Within DFT-r2SCAN, Ca2PaRu2 in I4/mmm is found to have a calculated density of 7.08 g/cc, a ΔE vs. competing phases of 6 meV atom⁻¹, an atomization energy per atom of 4.91 eV per atom and a total density of states (TDOS) at EF of 0.69 per eV per atom. Within r²SCAN+rVV10, Tm2MgCS2 in P-3m1 is found to have a calculated density of 6.89 g/cc. BaSnO2 in P21/c, no. 14 was studied in DFT-r2SCAN, where its calculated density equals 6.04 g/cc, its ΔE vs. competing phases equals 89 meV atom⁻¹ and its atomization energy per atom equals 4.94 eV per atom. NaAg7MnGa7O8S8 in P1, no. 1 was studied in DFT-r2SCAN, where its calculated density equals 4.86 g/cc, its ΔE vs. competing phases equals 95 meV atom⁻¹ and its atomization energy per atom equals 3.92 eV per atom. CsNaSnSi5As4P2 in P21/m was studied in DFT-r2SCAN, where its calculated density equals 3.28 g/cc and its atomization energy per atom equals 3.61 eV per atom. Within DFT-r2SCAN, CaWO4 in Pbcn is found to have a calculated density of 5.87 g/cc, a ΔE vs. competing phases of 26 meV atom⁻¹ and an atomization energy per atom of 6.42 eV per atom. Experimentally, CaWO4 (I41/a) has a density of 6.06 g/cm³ (phosphor). Pt3InGa5 in Imm2, no. 44 was studied in DFT-r2SCAN, where its calculated density equals 10.63 g/cc, its ΔE vs. competing phases equals 24 meV atom⁻¹, its atomization energy per atom equals 4.34 eV per atom and its total density of states (TDOS) at EF equals 0.35 per eV per atom. Within DFT-r2SCAN, TlIn3P4 in P-43m, no. 215 is found to have a calculated density of 5.33 g/cc, a ΔE vs. competing phases of 52 meV atom⁻¹ and an atomization energy per atom of 3.10 eV per atom. Within r²SCAN+rVV10, Ti2TaB4Bi in Pmmn, no. 59 is found to have a calculated density of 8.83 g/cc, a ΔE vs. competing phases of 93 meV atom⁻¹, an atomization energy per atom of 6.55 eV per atom and a total density of states (TDOS) at EF of 0.26 per eV per atom. CsC8Te in Pmmm was studied in r²SCAN+rVV10, where its calculated density equals 2.46 g/cc, its ΔE vs. competing phases equals 84 meV atom⁻¹, its atomization energy per atom equals 6.63 eV per atom and its total density of states (TDOS) at EF equals 0.11 per eV per atom. Within DFT-r2SCAN, ordered Hf0.5Zr0.5CuGe0.5Si0.5 in I4mm, no. 107 is found to have a calculated density of 8.75 g/cc, a ΔE vs. competing phases of 6 meV atom⁻¹, an atomization energy per atom of 5.37 eV per atom and a total density of states (TDOS) at EF of 0.27 per eV per atom. Rb3Ac2AuS4 in P21/m was studied in DFT-r2SCAN, where its calculated density equals 4.96 g/cc, its ΔE vs. competing phases equals 20 meV atom⁻¹ and its atomization energy per atom equals 4.23 eV per atom. Within DFT-r2SCAN, RhGe in Pm-3m, no. 221 is found to have a calculated density of 10.27 g/cc, an atomization energy per atom of 4.91 eV per atom and a total density of states (TDOS) at EF of 0.949 per eV per atom. In the lab, RhGe (Pnma) shows a density of 9.7 g/cm³ (experimental, not X-ray). ScHfC in Pnma, no. 62 was studied in DFT-r2SCAN, where its calculated density equals 7.76 g/cc, its ΔE vs. competing phases equals 141 meV atom⁻¹, its atomization energy per atom equals 6.59 eV per atom and its total density of states (TDOS) at EF equals 0.41 per eV per atom. Cr2CoB2 in Cmmm, no. 65 was studied in DFT-r2SCAN, where its calculated density equals 6.78 g/cc, its ΔE vs. competing phases equals 39 meV atom⁻¹, its atomization energy per atom equals 5.12 eV per atom and its total density of states (TDOS) at EF equals 0.43 per eV per atom. Within r²SCAN+rVV10, Sn(SeO4)2 in P-3, no. 147 is found to have a calculated density of 4.44 g/cc, a ΔE vs. competing phases of 52 meV atom⁻¹ and an atomization energy per atom of 3.81 eV per atom.